Sr₂GeO₄ (strontium orthogermanate) (P2₁/c, #14), O-site vacancy, site 4e at 0.33 0.75 0.31 by r²SCAN with HSE06 band edges => no. of unpaired e⁻ (charge +2) 0.00, no. of unpaired e⁻ (charge +1) 1, no. of unpaired e⁻ (charge 0) 0.00
ordered Sn₀.₂₅Ge₀.₇₅Te(010) (Pmn2₁, #31), terminated by 2 Ge over SnTe₄, from the bulk band edges by HSE06 => valence band maximum below the vacuum level 4.30 eV